Computed values

Task: estimate the r2SCAN meta-GGA result for a P_Sb center in orthorhombic Al4As3Sb (No. 38) (1-in-4 replacement).
Answer: substitutional energy -1.07 eV

Q: What does DFT (PBEsol) give for Li substituting for Si in Y5Si3 (P63/mcm) (1 in 12)?
A: The substitutional energy is 2.89 eV.

Q: What does r2SCAN meta-GGA give for the (10-10) surface of Y3Sb2S (P-3m1) (7.2 Å film)?
A: The calculated VBM–CBM gap is 0.00 eV.

Task: estimate the r2SCAN meta-GGA result for Ti substituting for Zr (site 1 of 2) in Hf3Zr4TaN8 (R-3m) (1 in 8).
Answer: average DOS within approximately ±0.4 eV of the Fermi level 0.336 states/eV per atom